DFT results

When ZrRu2 on c-BN(001) is calculated with DFT (r2SCAN), the interface energy is 3.48 J/m².
When TiCr2 on AlGaSb2(001) is calculated with DFT (r2SCAN), the interface energy is 0.43 J/m².
We ran DFT (r2SCAN) on the CuAl/AlGaSb2(110) contact and found that its interface energy is 1.12 J/m².
When Au2Ga on GaAs(110) is calculated with DFT (r2SCAN), the interface energy is 0.41 J/m².